According to r²SCAN, Ti2N2Te in P-3m1 has a compression modulus of 128 GPa. According to optPBE-vdW, AlGaN2 in P-3m1 has a compression modulus of 230 GPa. At the SevenNet-0 (machine-learned potential) level, RbReF6 in Fm-3m shows a compression modulus of 13 GPa. At the SevenNet-l3i5 (machine-learned potential) level, Cu4Fe3Ni in P-4m2 shows a compression modulus of 149 GPa. According to PET-OMat-S (machine-learned potential), Ni6CuAgAl4 in I4/mmm has a compression modulus of 152 GPa. At the PET-OMAD-S (machine-learned potential) level, KSbN2 in Fd-3m shows a compression modulus of 74 GPa. According to MACE-MPA-0 (machine-learned potential), Ni3Te4 in R-3m has a compression modulus of 56 GPa. At the PBEsol level, Ta2FeCu in P4/mmm (on the lattice of Hf2FeCu) shows a compression modulus of 141 GPa. According to r²SCAN, VCr in Imma has a compression modulus of 233 GPa. At the MEAM (force field) level, TiNiAl6 in C2 shows a compression modulus of 120 GPa. At the PBEsol level, NbVIr10 in C2/m shows a compression modulus of 357 GPa. At the r²SCAN level, Cs2PF6 in Fm-3m shows a compression modulus of 18 GPa. At the PET-OMat-S (machine-learned potential) level, Ba2MnN3 in P-1 shows a compression modulus of 70 GPa. At the r²SCAN level, CaAl2As2 in P63/mmc shows a compression modulus of 65 GPa. At the PET-MAD-S 1.6 (machine-learned potential) level, RbGeCl3 in Cmcm shows a compression modulus of 25 GPa. According to PBEsol, AuSn in P4/mmm has a compression modulus of 92 GPa.